Simulation summary

When rhombohedral PbZn₃S₂Te₂ (space group R3m) is calculated with r²SCAN (remark: without LO-TO splitting), the maximum zone-center phonon frequency (no LO-TO splitting) is 297 1/cm.